Calculated properties

harmonic transition-state theory on r²SCAN+rVV10//rev-vdW-DF2 predicts that Si3H8(ads) → SiH3SiH2SiH2(ads) + H(ads) on Me-amd-precovered (3.2 nm⁻²) Co/Si-terminated CoSi(100) (1.56 nm² cell, Me-amd: N,N'-dimethylacetamidinate) (remark: the same calculation in rev-vdW-DF2 missed its lab check on clean surfaces' barriers; the layer has a lower arrangement that the search missed; the slab's lower magnetic state isn't used) has a log10 of the reaction probability per collision from the gas (300 °C, if the layer doesn't block it) of -0.7.
harmonic transition-state theory on optB88-vdW//rev-vdW-DF2 predicts that the reaction Ti(N(CH3)2)2Cl2* → Ti(N(CH3)2)2Cl* + Cl* on Al-terminated γ-TiAl(110) precovered with 6.6 H per nm² (periodic surface cell of 1.37 square nanometres) (remark: the same calculation in rev-vdW-DF2 missed its lab check on clean surfaces' barriers; counts from the reactant's rearranged layer; may be too fast, as any rise to the separated fragments isn't counted) has a log10 of the reaction probability per collision from the gas (300 °C, if the layer doesn't block it) of 0.0.
harmonic transition-state theory on RPBE//rev-vdW-DF2 predicts that the surface step Rh(acac)(CO)2* → Rh(acac)(CO)* + CO* on O-precovered Rh(211) (7.9 O/nm²) (1.78 nm² cell, acac: acetylacetonate) (remark: may be too fast, as any rise to the separated fragments isn't counted) has a log10 of the reaction probability per collision from the gas (300 °C, if the layer doesn't block it) of -28.3.
harmonic transition-state theory on rev-vdW-DF2 gives AlI3* dissociation into AlI2* and I* on Al-terminated Al3Ti(110) with 8.6 preadsorbed Br atoms per nm² (periodic surface cell of 1.4 square nanometres) (remark: this method missed its lab check on clean surfaces' barriers; the layer has a lower arrangement that the search missed; the surface itself rearranges; counts from the reactant's rearranged layer; the top may be too high, as its layer is in a higher form than the reactant's; may include a further rebuilding of the surface; may be too fast, as any rise to the separated fragments isn't counted) a log10 of the reaction probability per collision from the gas (300 °C, if the layer doesn't block it) of -12.8.
harmonic transition-state theory on RPBE//rev-vdW-DF2 predicts that the reaction CH3CH2I* → C2H5* + I* on Mo(110) precovered with 4.5 N(CH3)2 per nm² (1.12 nm² cell) (remark: the layer rearranges into a higher form than its reference, and a lower one may exist; the barrier may be too low, as DFT didn't follow the whole path; any barrier to entering the layer is left out) has a log10 of the reaction probability per collision from the gas (300 °C, if the layer doesn't block it) of -9.2.
harmonic transition-state theory on rev-vdW-DF2 gives the reaction Ru(tmm)(CO)3* → Ru(CH2C(CH)CH2)(CO)3* + H* on Al/Ru-terminated RuAl(110) (tmm: trimethylenemethane) (remark: this method missed its lab check on barriers) a log10 of the reaction probability per collision from the gas (300 °C) of 0.0.
harmonic transition-state theory on RPBE//rev-vdW-DF2 predicts that the reaction Ru(EtCp)(dmpd)* → Ru(CH3C(CH)CHC(CH2)CH3)(EtCp)* + H* on Ru(0001) precovered with 7.5 CO per nm² (1.59 nm² cell, dmpd: 2,4-dimethylpentadienyl) (remark: any barrier to entering the layer is left out; may be too fast, as any rise to the separated fragments isn't counted) has a log10 of the reaction probability per collision from the gas (300 °C, if the layer doesn't block it) of -29.1.
harmonic transition-state theory on optB88-vdW//rev-vdW-DF2 gives the reaction IrH(CO)4* → IrH(CO)3* + CO* on Ir(111) precovered with 5.8 NH per nm² (1.03 nm² cell) (remark: the same calculation in rev-vdW-DF2 missed its lab check on clean surfaces' barriers; the layer rearranges into a higher form than its reference, and a lower one may exist; an earlier saddle may be higher; may be too fast, as any rise to the separated fragments isn't counted) a log10 of the reaction probability per collision from the gas (300 °C, if the layer doesn't block it) of 0.0.
harmonic transition-state theory on RPBE//rev-vdW-DF2 predicts that the surface reaction MoF6* → MoF5* + F* over Si-terminated Mo3Si(110) with a preadsorbed F density of 14.8 per nm² (periodic surface cell of 1.35 square nanometres) (remark: the layer has a lower arrangement that the search missed; the saddle has no imaginary mode on a rigid slab; the surface itself rearranges; the layer rearranges into a higher form than its reference, and a lower one may exist; may include a further rebuilding of the surface; any barrier to entering the layer is left out) has a log10 of the reaction probability per collision from the gas (300 °C, if the layer doesn't block it) of -13.9.
harmonic transition-state theory on r²SCAN+rVV10//rev-vdW-DF2 predicts that the reaction Al(N(CH3)2)3* → Al(N(CH3)2)2* + N(CH3)2* on Al-terminated θ-CuAl2(001) precovered with 2.2 Me-amd per nm² (1.83 nm² cell, Me-amd: N,N'-dimethylacetamidinate) (remark: the same calculation in rev-vdW-DF2 missed its lab check on clean surfaces' barriers; the layer has a lower arrangement that the search missed; the layer rearranges into a higher form than its reference, and a lower one may exist; any barrier to entering the layer is left out; may be too fast, as any rise to the separated fragments isn't counted) has a log10 of the reaction probability per collision from the gas (300 °C, if the layer doesn't block it) of -0.6.
harmonic transition-state theory on rev-vdW-DF2 gives the reaction SiH3CH3* → CH3* + SiH3* on Si-terminated CoSi2(111) precovered with 2.7 Me-amd per nm² (1.49 nm² cell, Me-amd: N,N'-dimethylacetamidinate) (remark: this method missed its lab check on clean surfaces' barriers; the layer has a lower arrangement that the search missed; counts from the reactant's rearranged layer; the top may be too high, as its layer is in a higher form than the reactant's; the barrier may be too low, as DFT didn't follow the whole path) a log10 of the reaction probability per collision from the gas (300 °C, if the layer doesn't block it) of -16.0.
harmonic transition-state theory on RPBE//rev-vdW-DF2 gives the reaction Sc(Me-amd)3* → Sc(CH3NC(CH3)NCH2)(Me-amd)2* + H* on Al/Sc-terminated Al3Sc(111) precovered with 6.9 CH3 per nm² (2.03 nm² cell, Me-amd: N,N'-dimethylacetamidinate) (remark: may be too fast, as any rise to the separated fragments isn't counted) a log10 of the reaction probability per collision from the gas (300 °C, if the layer doesn't block it) of -29.7.
harmonic transition-state theory on RPBE//rev-vdW-DF2 gives the reaction Si2Cl6* → 2 SiCl3* on Si-terminated tetragonal MoSi2(112) precovered with 1.8 C6H6 per nm² (periodic surface cell of 1.65 square nanometres) (remark: only an estimate, as no saddle converged; may be too fast, as any rise to the separated fragments isn't counted; further bonds break past the saddle) a log10 of the reaction probability per collision from the gas (300 °C, if the layer doesn't block it) of -27.9.
harmonic transition-state theory on rev-vdW-DF2 predicts that the reaction Ti(CH3)Cl3* → TiCl3* + CH3* on Si-terminated C54-TiSi2(111) precovered with 17.6 H per nm² (1.36 nm² cell) (remark: this method missed its lab check on clean surfaces' barriers; the layer has a lower arrangement that the search missed; the barrier may be far too high, as the path may not begin at the reactant's lowest pose; the surface itself rearranges; the layer rearranges into a higher form than its reference, and a lower one may exist; the search may have missed a lower arrangement of the layer; may include a further rebuilding of the surface; only an estimate, as no saddle converged; may be too fast, as any rise to the separated fragments isn't counted) has a log10 of the reaction probability per collision from the gas (300 °C, if the layer doesn't block it) of -7.2.
harmonic transition-state theory on rev-vdW-DF2 predicts that the reaction AlH(CH3)2* → AlH(CH3)* + CH3* on Al-terminated Al3Ta(110) precovered with 3.6 N(CH3)2 per nm² (1.4 nm² cell) (remark: this method missed its lab check on clean surfaces' barriers; the layer rearranges into a higher form than its reference, and a lower one may exist; any barrier to entering the layer is left out; only an estimate, as no saddle converged) has a log10 of the reaction probability per collision from the gas (300 °C, if the layer doesn't block it) of -0.2.
harmonic transition-state theory on rev-vdW-DF2 gives WOCl4* → WCl4* + O* on W-precovered, Si-terminated tetragonal WSi2(112) (18.5 W/nm²) (periodic surface cell of 1.24 square nanometres) (remark: this method missed its lab check on clean surfaces' barriers; the barrier may be far too high, as the path may not begin at the reactant's lowest pose; the saddle has no imaginary mode on a rigid slab; the layer is metastable; may be too fast, as any rise to the separated fragments isn't counted; further bonds break past the saddle) a log10 of the reaction probability per collision from the gas (300 °C) of 0.0.
harmonic transition-state theory on rev-vdW-DF2 gives the surface reaction Si2H6* → SiH3SiH2* + H* over PtSi(011), Si-terminated, axes b < a < c, with a preadsorbed F density of 5.1 per nm² (periodic surface cell of 1.58 square nanometres) (remark: this method missed its lab check on clean surfaces' barriers; any barrier to entering the layer is left out) a log10 of the reaction probability per collision from the gas (300 °C, if the layer doesn't block it) of -3.4.
harmonic transition-state theory on RPBE//rev-vdW-DF2 predicts that the surface reaction Al(CH3)2Cl* → Al(CH3)2* + Cl* on IrAl (110), Al/Ir-terminated, carrying 7.8 Cl per nm² beforehand (periodic surface cell of 1.02 square nanometres) (remark: the layer rearranges into a higher form than its reference, and a lower one may exist; no saddle was found on the path; may be too fast, as any rise to the separated fragments isn't counted) has a log10 of the reaction probability per collision from the gas (300 °C, if the layer doesn't block it) of -40.8.
harmonic transition-state theory on optB88-vdW//rev-vdW-DF2 predicts that the reaction Ni(CH2CHCH2)2* → Ni(CH2CHCH2)(CH2CHCH)* + H* on Si-terminated NiSi2(111) precovered with 7.8 Cl per nm² (1.15 nm² cell) (remark: the same calculation in rev-vdW-DF2 missed its lab check on clean surfaces' barriers; the surface itself rearranges; the layer rearranges into a higher form than its reference, and a lower one may exist; may be too fast, as any rise to the separated fragments isn't counted) has a log10 of the reaction probability per collision from the gas (300 °C, if the layer doesn't block it) of -16.4.
harmonic transition-state theory on RPBE//rev-vdW-DF2 predicts that the reaction Si3H8* → SiH3SiHSiH3* + H* on Ni/Si-terminated NiSi(111) precovered with 2.6 PF3 per nm² (1.16 nm² cell) (remark: any barrier to entering the layer is left out) has a log10 of the reaction probability per collision from the gas (300 °C, if the layer doesn't block it) of -15.5.
harmonic transition-state theory on RPBE//rev-vdW-DF2 predicts that the SiH2I–I bond-breaking step SiH2I2* → SiH2I* + I* on Si-terminated TaSi2(10-12) with 7.9 CH3 nm⁻² preadsorbed (periodic surface cell of 1.53 square nanometres) (remark: the layer has a lower arrangement that the search missed; the surface itself rearranges; a lower path, on which other bonds change too, may exist; the barrier may be too low, as DFT didn't follow the whole path) has a log10 of the reaction probability per collision from the gas (300 °C, if the layer doesn't block it) of -30.6.
harmonic transition-state theory on optB88-vdW//rev-vdW-DF2 predicts that the surface reaction RhCl(CO)2* → Rh(CO)2* + Cl* on RhAl (110), Al/Rh-terminated, carrying 5.9 Cl per nm² beforehand (periodic surface cell of 1.01 square nanometres) (remark: the same calculation in rev-vdW-DF2 missed its lab check on clean surfaces' barriers; the saddle has no imaginary mode on a rigid slab; may be too fast, as any rise to the separated fragments isn't counted) has a log10 of the reaction probability per collision from the gas (300 °C, if the layer doesn't block it) of 0.0.
harmonic transition-state theory on r²SCAN+rVV10//rev-vdW-DF2 gives N(CH3)2* + SiI3* formation from SiI3N(CH3)2* on the (210) plane of HfSi with a terminating Si layer (unit cell edges b < c < a) (remark: the same calculation in rev-vdW-DF2 missed its lab check on barriers; it probably has a faster way to split; only an estimate, as no saddle converged) a log10 of the reaction probability per collision from the gas (300 °C) of 0.0.
harmonic transition-state theory on RPBE//rev-vdW-DF2 predicts that Al(CH3)2Cl* → Al(CH3)Cl* + CH3* on iPr-amd-precovered (1.2 nm⁻²) Al/Ni-terminated NiAl(110) (1.64 nm² cell, iPr-amd: N,N'-diisopropylacetamidinate) (remark: the barrier may be too high, as the path starts above the reactants' lowest state; the saddle has no imaginary mode on a rigid slab; may be too fast, as any rise to the separated fragments isn't counted) has a log10 of the reaction probability per collision from the gas (300 °C, if the layer doesn't block it) of -18.4.